Calculated properties

According to DFT-r2SCAN, Cd6STe5 in C222 has a calculated widest DOS gap near the Fermi level EF of 1.099 eV and a calculated E_LUMO − E_HOMO of 1.099 eV.

At the HISS level, In4P3Sb in Pmm2, #25 shows a calculated widest DOS gap near the Fermi level EF of 0.972 eV and a calculated E_LUMO − E_HOMO of 0.972 eV.

According to DFT-PBEsol, Xe_i^{×} in Ac3IO4 in P4/mmm, #123 (32-atom simulation cell) has a calculated widest DOS gap near the Fermi level EF of 2.592 eV and a calculated E_LUMO − E_HOMO of 2.592 eV.

According to DFT-HSE06, V_Mg^{×} in AlGa3Mg2O8 in C2/m, #12 (28-atom simulation cell) has a calculated widest DOS gap near the Fermi level EF of 2.661 eV, a calculated E_LUMO − E_HOMO of 0.617 eV, a net spin magnetic moment per cell of 2 μ_B and a maximum local spin moment of 0.426 μ_B.

According to HISS, Sn_Nb (6-fold site) in Ba2Nb2O7 in Cmc21, #36 (1 in every 8 substituted) has a calculated widest DOS gap near the Fermi level EF of 2.790 eV, a calculated E_LUMO − E_HOMO of 2.790 eV, a net spin magnetic moment per cell of 1 μ_B and a maximum local spin moment of 0.625 μ_B.

At the HSE06+D3(BJ) level, V_Se^{×} (site 4 of 4) in HfPt4S2Se8 in P-3m1, #164 (45-atom simulation cell) shows a calculated widest DOS gap near the Fermi level EF of 0.205 eV and a calculated E_LUMO − E_HOMO of 0.205 eV.

According to r²SCAN+D3(BJ), CdK2P2Rb2 in R-3m, #166 has a calculated widest DOS gap near the Fermi level EF of 1.096 eV and a calculated E_LUMO − E_HOMO of 1.096 eV.

At the v2-sregTM level, Cd2HgZn5S8 in P1 shows a calculated widest DOS gap near the Fermi level EF of 1.515 eV and a calculated E_LUMO − E_HOMO of 1.515 eV.